compound	space group	case	theory	remark	result
RuCo2Ni2Al5	Amm2	(010) surface, 8.0 Å film	r²SCAN	-	electronic DOS in a window of about ±0.2 eV centered on the Fermi energy 0.518 states/eV per atom; spin polarization near EF -5.02 %; maximum site-projected spin moment 1.115 Bohr magnetons
Fe5Pt2PdNi2	Pmmm, orthorhombic	(110)-oriented surface, t_film = 8.5 Å	r²SCAN	-	electronic DOS in a window of about ±0.2 eV centered on the Fermi energy 0.657 states/eV per atom; maximum site-projected spin moment 3.317 Bohr magnetons
U2Ni2Sn	P4/mbm, tetragonal	-	GGA-PBEsol	-	electronic DOS in a window of about ±0.2 eV centered on the Fermi energy 1.687 states/eV per atom; spin polarization near EF 53.29 %; maximum site-projected spin moment 0.718 Bohr magnetons
MoPt5Cu4	P4/mmm, tetragonal	-	GGA-PBEsol	-	electronic DOS in a window of about ±0.2 eV centered on the Fermi energy 0.781 states/eV per atom
MnFe7	I4/mmm, tetragonal	-	HSE	-	electronic DOS in a window of about ±0.2 eV centered on the Fermi energy 0.372 states/eV per atom; spin polarization near EF -49.16 %; maximum site-projected spin moment 3.580 Bohr magnetons
VGeSb	-	slab cut parallel to the (100) plane, film thickness ~7 Å, plane indexed on the ordered lattice, Nb replacing the outermost V atoms	r²SCAN	-	electronic DOS in a window of about ±0.2 eV centered on the Fermi energy 0.598 states/eV per atom; spin polarization near EF -5.43 %; maximum site-projected spin moment 0.792 Bohr magnetons
Sc5ZrP6	C2/m, monoclinic	(010)-oriented surface, t_film = 16.7 Å	HSE	-	electronic DOS in a window of about ±0.2 eV centered on the Fermi energy 0.159 states/eV per atom
HfTaSi	I4/mmm, tetragonal	(001)-oriented surface, t_film = 14.5 Å	HSEsol	-	electronic DOS in a window of about ±0.2 eV centered on the Fermi energy 0.364 states/eV per atom
ScPd7As2	I4/mmm, tetragonal	(100)-oriented surface, t_film = 4.0 Å	GGA-PBEsol	-	electronic DOS in a window of about ±0.2 eV centered on the Fermi energy 0.530 states/eV per atom
Sc2TiNbGe2	P-4m2, tetragonal	(001)-oriented surface, t_film = 7.3 Å	HSE	-	electronic DOS in a window of about ±0.2 eV centered on the Fermi energy 0.363 states/eV per atom
Ni2CuIn	I-4m2, tetragonal	(100)-oriented surface, t_film = 7.5 Å	GGA-PBEsol	doubtful	electronic DOS in a window of about ±0.2 eV centered on the Fermi energy 0.817 states/eV per atom
Ca2GaSi	Amm2, orthorhombic	(110)-oriented surface, t_film = 8.9 Å	WC	-	electronic DOS in a window of about ±0.2 eV centered on the Fermi energy 0.547 states/eV per atom